{"compound": "Ca4InBi", "space_group": "P4mm", "system": "Hf on the Ca site (next to 1 Bi, 8 Ca and 4 In), 1 of 16 replaced", "method": "PET-MAD-S 1.6 (machine-learned potential)", "substitution energy [eV]": 2.22}
{"compound": "Ti2SiGe", "space_group": "Cmmm", "system": "(010) surface, 6.5 Å film", "method": "GGA-PBEsol", "density of states within about 0.2 eV of the Fermi level [states/eV per atom]": 0.680}
{"compound": "Mg5S3Te2", "space_group": "I-4m2", "system": "(100) surface plane, 6.4 Å thick film", "method": "SevenNet-l3i5 (machine-learned potential)", "surface energy [J/m2]": 0.44}
{"compound": "barium hydride chloride", "space_group": "P4/nmm", "system": "(100) surface plane, 6.6 Å thick film", "method": "GGA-PBE", "distance between the film's outermost nuclei [Å]": 4.609, "shortest distance between two atoms [Å]": 2.533}